First-principles data

bare Ru(0001) versus methylated amorphous SiO2 (a model of SiOCH), with 2.8 Si-CH3 and 1.4 OH per nm², initial uptake of bis(ethylcyclopentadienyl)ruthenium after the inhibitor 1-hexyne (100 Pa; a layer with a one-molecule gap in each cell wherever it stays), precursor at 10 Pa by transition-state theory on rev-vdW-DF2//r2SCAN+rVV10 (no better than guessing on published processes) (remark: this method missed its lab check on sticking probabilities; first steps on ideal surfaces, not a film's selectivity; one patch of a glass that a learned potential made; the limits are for a further step that takes 1 s or no time; the slab may have a lower form; this approach missed its lab check on selectivity; uptake on Ru(0001) is rough; uptake on SiOCH may be too high) → minimum log10 ratio of the uptake rate on Ru(0001) to that on SiOCH at 150 °C -11.7, log10(uptake rate on Ru(0001) / uptake rate on SiOCH) at 150 °C, upper limit -8.8